First-principles data

Mg3Zn5O8 in P3m1, +3% uniaxial strain along [1-100], other dimensions held; PBEsol; electron effective mass: 0.23 m_e
Zn2GaAl3O8 in Cm, ε_[001] = -2%, uniaxial; vdW-DF-C09; electron effective mass: 0.29 m_e
ScAl3O6 in R3, (0001) biaxial strain, ε = -1%; rSCAN; electron effective mass: 2.59 m_e
WMoS2Se2 in P-6m2, ε_[1-100] = +1.5%, uniaxial; LDA (remark: doubtful); electron effective mass: 0.52 m_e
GeSi3O8 in Cmmm, (001) biaxial strain, ε = +2.4%; PBEsol; electron effective mass: 0.40 m_e
wurtzite CdTe in P63mc, -3% biaxial strain in the (0001) plane; PBEsol; electron effective mass: 0.06 m_e [measured: unstrained CdTe (F-43m): electron mass = 0.11 m_e (298 K)]
SnGe2Si3N8 in Pm, (001) biaxial strain, ε = +2.4%; PBEsol; electron effective mass: 0.34 m_e
Na4SiCS6 in C2; PBEsol; electron effective mass: 0.86 m_e
ScGaAl6N8 in C2/m, +1.5% biaxial strain in (100), no Poisson relaxation; PBEsol; electron effective mass: 0.68 m_e
MgZnSiGeO6 in R3, (0001) biaxial strain, ε = -3%; PBEsol; electron effective mass: 0.33 m_e
InAlSb2 in P3m1; PBE (remark: doubtful: the gap is so narrow that the bands may be inverted); electron effective mass: 0.02 m_e
GeSn2N4 in Pm, at 2 GPa; r2SCAN; electron effective mass: 0.17 m_e
MgZnO2 in P3m1; WC; electron effective mass: 0.24 m_e
monoclinic hafnium dioxide in P21/c, (001) biaxial strain, ε = -0.75%; vdW-DF-cx; electron effective mass: 1.31 m_e
HfPtSe4 in P2/m; r2SCAN+D3(BJ); electron effective mass: 0.34 m_e
MgCd2HgTe4 in Cm, +1.2% uniaxial strain along [001]; PBE+D3(BJ); electron effective mass: 0.07 m_e
InAlPSb in P-4m2; r2SCAN; electron effective mass: 0.11 m_e
Cd2HgF6 in P-3m1, +3% biaxial strain in the (0001) plane, other dimensions held; LDA; electron effective mass: 0.35 m_e
LaScAl2O6 in I-42m; r2SCAN; electron effective mass: 1.31 m_e
Zn3SSeTe in P3m1, +1.5% biaxial strain in the (0001) plane, other dimensions held; PBE; electron effective mass: 0.09 m_e
alpha-quartz silicon dioxide, (0001) biaxial strain, ε = +3.6%; PBE; electron effective mass: 3.21 m_e [measured: SiO2 (amorphous): electron mass = 0.5 m_e (film, tunnelling effective mass, thermally grown thin oxide, Fowler-Nordheim tunnelling)]
Pb2HfTiO6 in P4mm, +1.5% biaxial strain in (100), no Poisson relaxation; r2SCAN; electron effective mass: 0.62 m_e
K2TaNbO6 in R3m, +4.5% biaxial strain in (0001), no Poisson relaxation; PW91; electron effective mass: 1.62 m_e
magnesium metasilicate in Cm, under 5 GPa; PBEsol; electron effective mass: 0.38 m_e
MgCd5Se5Te in Cm; LDA; electron effective mass: 0.06 m_e
YSc2GaN4 in C2/m, ε_[001] = -1.2%, uniaxial; PBEsol; electron effective mass: 0.21 m_e
GaAlAs2 in P3m1, (0001) biaxial strain, ε = +2.4%; LAK; electron effective mass: 0.13 m_e
MgPb2TeO6 in Fm-3m, +1.5% biaxial strain in the (001) plane, other dimensions held; PBEsol; electron effective mass: 0.46 m_e
CuTaO3 in R-3c; mBJ; electron effective mass: 0.71 m_e
rubidium trisulfide in Cmc21, (100) biaxial strain, ε = -0.5%; LDA (remark: doubtful: the differences between the cells may be largely numerical noise or rounding); electron effective mass: 0.62 m_e
B1 sodium hydride; PBE+D3(BJ); electron effective mass: 0.47 m_e
ZrSnO4 in C2; PBEsol; electron effective mass: 0.78 m_e